Computed values

r2SCAN gives orthorhombic BaTi2O5 (Pnma, orthorhombic) (300 K) a median mean free path of heat carriers of 26 nm, a v_median of heat-carrying phonons of 2.9 km s⁻¹ and a median relaxation time τ of the heat carriers of 8.4 ps. r2SCAN predicts that CaZr(BO3)2 (R-3) (at 300 K) has a median mean free path of heat carriers of 23 nm, a v_median of heat-carrying phonons of 3.4 km s⁻¹ and a median relaxation time τ of the heat carriers of 5.9 ps. r²SCAN+U predicts that Ba2FeScO6 (Fm-3m) (at 600 K) has a median mean free path of heat carriers of 24 nm, a v_median of heat-carrying phonons of 3.4 km s⁻¹ and a median relaxation time τ of the heat carriers of 5.7 ps. r2SCAN predicts that orthorhombic Ba2Y3Si2O8F5 (Pba2, orthorhombic) (300 K) has a median mean free path of heat carriers of 23 nm, a v_median of heat-carrying phonons of 2.5 km s⁻¹ and a median relaxation time τ of the heat carriers of 9.3 ps. r2SCAN gives orthorhombic SnGe3O8 (Immm, orthorhombic) (300 K) a median mean free path of heat carriers of 47 nm, a v_median of heat-carrying phonons of 4.1 km s⁻¹ and a median relaxation time τ of the heat carriers of 10 ps. r2SCAN gives cubic Pr2Zr2O7 (Fd-3m, cubic) (300 K) a median mean free path of heat carriers of 28 nm, a v_median of heat-carrying phonons of 3.4 km s⁻¹ and a median relaxation time τ of the heat carriers of 6.4 ps. r²SCAN+rVV10 predicts that Cs2CaThTe4 (P2/m) (at 300 K) has a median mean free path of heat carriers of 18 nm, a v_median of heat-carrying phonons of 1.4 km s⁻¹ and a median relaxation time τ of the heat carriers of 12 ps. r²SCAN+U predicts that SrNi2Fe(PO4)3 (Imma) (at 600 K) has a median mean free path of heat carriers of 19 nm, a v_median of heat-carrying phonons of 3.4 km s⁻¹ and a median relaxation time τ of the heat carriers of 4.6 ps. r2SCAN predicts that monoclinic CeTi2O6 (C2/c, monoclinic) (300 K) has a median mean free path of heat carriers of 14 nm, a v_median of heat-carrying phonons of 2.9 km s⁻¹ and a median relaxation time τ of the heat carriers of 4.9 ps. r²SCAN+rVV10 gives tetragonal Ba2Ca2BiSbO (I4mm, tetragonal) (300 K) a median mean free path of heat carriers of 37 nm, a v_median of heat-carrying phonons of 2.0 km s⁻¹ and a median relaxation time τ of the heat carriers of 15 ps. r²SCAN+U gives orthorhombic ZnNiF4 (Cmmm, orthorhombic) (300 K) a median mean free path of heat carriers of 16 nm, a v_median of heat-carrying phonons of 2.8 km s⁻¹ and a median relaxation time τ of the heat carriers of 5.0 ps. r2SCAN predicts that Ca3Cu2O4Cl2 (I4/mmm) (at 300 K) has a median mean free path of heat carriers of 4.9 nm, a v_median of heat-carrying phonons of 3.0 km s⁻¹ and a median relaxation time τ of the heat carriers of 2.0 ps. r2SCAN predicts that PdPt4S8 (R-3m) (at 300 K) has a median mean free path of heat carriers of 12 nm, a v_median of heat-carrying phonons of 2.5 km s⁻¹ and a median relaxation time τ of the heat carriers of 5.0 ps. r2SCAN predicts that Ca3TeO6 (R-3) (at 300 K) has a median mean free path of heat carriers of 62 nm, a v_median of heat-carrying phonons of 3.3 km s⁻¹ and a median relaxation time τ of the heat carriers of 17 ps. r2SCAN predicts that apatite-type Ba5V3O12Cl (300 K) has a median mean free path of heat carriers of 21 nm, a v_median of heat-carrying phonons of 2.3 km s⁻¹ and a median relaxation time τ of the heat carriers of 7.7 ps. r2SCAN gives monoclinic YZrO3 (C2, monoclinic) (300 K) a median mean free path of heat carriers of 31 nm, a v_median of heat-carrying phonons of 3.6 km s⁻¹ and a median relaxation time τ of the heat carriers of 7.7 ps. r²SCAN+U predicts that monoclinic ZnCoO3 (C2/c, monoclinic) (600 K) has a median mean free path of heat carriers of 47 nm, a v_median of heat-carrying phonons of 3.4 km s⁻¹ and a median relaxation time τ of the heat carriers of 12 ps. r2SCAN gives alpha-ZnP2 (P4_32_12, tetragonal) (600 K) a median mean free path of heat carriers of 170 nm, a v_median of heat-carrying phonons of 3.2 km s⁻¹ and a median relaxation time τ of the heat carriers of 52 ps. r²SCAN+rVV10 gives tetragonal RbGdTe4 (P4/nbm, tetragonal) (300 K) a median mean free path of heat carriers of 19 nm, a v_median of heat-carrying phonons of 1.7 km s⁻¹ and a median relaxation time τ of the heat carriers of 10 ps. r²SCAN+U predicts that tetragonal MnTa2O6 (P4_2/mnm, tetragonal) (300 K) has a median mean free path of heat carriers of 21 nm, a v_median of heat-carrying phonons of 2.8 km s⁻¹ and a median relaxation time τ of the heat carriers of 6.5 ps. r²SCAN+U gives rhombohedral CoHfF6 (R-3, rhombohedral) (300 K) a median mean free path of heat carriers of 9.2 nm, a v_median of heat-carrying phonons of 2.3 km s⁻¹ and a median relaxation time τ of the heat carriers of 4.0 ps. r2SCAN gives tetragonal ErBi2O4Cl (P4/mmm, tetragonal) (300 K) a median mean free path of heat carriers of 27 nm, a v_median of heat-carrying phonons of 2.2 km s⁻¹ and a median relaxation time τ of the heat carriers of 12 ps. r²SCAN+rVV10 gives orthorhombic Rb2WS4 (Pnma, orthorhombic) (300 K) a median mean free path of heat carriers of 7.4 nm, a v_median of heat-carrying phonons of 1.5 km s⁻¹ and a median relaxation time τ of the heat carriers of 4.4 ps. r²SCAN+rVV10 predicts that CuAuIn2Te4 (I-4) (at 300 K) has a median mean free path of heat carriers of 23 nm, a v_median of heat-carrying phonons of 1.4 km s⁻¹ and a median relaxation time τ of the heat carriers of 19 ps.